Simulation summary

surface reaction HCOOH* → CHOH* + O* over Ir(211) in the presence of 1.6 adsorbed acac groups per nm², 1.82 nm² cell, acac: acetylacetonate
functional: rev-vdW-DF2
remark: the layer has a lower arrangement that the search missed; counts from the reactant's rearranged layer; the top may be too high, as its layer is in a higher form than the reactant's; the search may have missed a lower arrangement of the layer
length of the breaking O-C bond in the transition state: 1.97 Å
magnitude of the TS imaginary frequency with the slab atoms held fixed: 355 cm^-1
net QTAIM charge on the adsorbate in the transition state: -0.63 e
ZPVE correction to the forward barrier height: -0.05 eV